Calculated properties

rev-vdW-DF2 gives Fe [Im3̄m] a cohesive energy per atom of 5.03 eV/atom. In the lab, it shows a cohesive energy of 97 kcal/mol (α).
r2SCAN+rVV10 gives Os [P6₃/mmc] a cohesive energy per atom of 8.56 eV/atom. As measured, it has a cohesive energy of 790 kJ/mol (sublimation enthalpy).